DFT results

Formula & System & Method & max. Al-O bond length (adsorbate) [Å] & max. C-O bond length (adsorbate) [Å] \\
\hline
Al(CH3CH(CH2)CH3)(acac) adsorbed on Al/Ir-terminated IrAl(110) & acac: acetylacetonate & rev-vdW-DF2 & 1.88 & 1.46 \\